CK2LiMnO7P [P21/m, No. 11] by r2SCAN+U => avg. Bader charge (K) 0.86 e, avg. Bader charge (Li) 0.92 e, avg. Bader charge (Mn) 1.57 e, avg. Bader charge (C) 2.34 e, avg. Bader charge (P) 3.86 e, avg. Bader charge (O) -1.49 e
HfMn8Al3 [P3m1] by r²SCAN => avg. Bader charge (Hf) 1.27 e, avg. Bader charge (Mn) -0.39 e, avg. Bader charge (Al) 0.61 e